Simulation summary

r2SCAN run on cubic RuAl (Pm-3m), sulfur incorporated on the ruthenium sublattice finished: relaxation volume V_rel calculated with a supercell of 216 lattice sites = 5.2 Å^3, separation between the defect atom and its nearest Al neighbour = 2.34 Å, off-center displacement of the S defect atom = 0.57 Å, Bader charge on the S point-defect atom = -1.20 e
RPA@PBEsol//r²SCAN+rVV10 run on RuCp2 adsorbed on Mo(110), with half a layer of O in threefold hollows (2×1), coverage 0.89 per nm², intact (remark: not checked against measurements) finished: adsorption energy (negative if bound) = -0.65 eV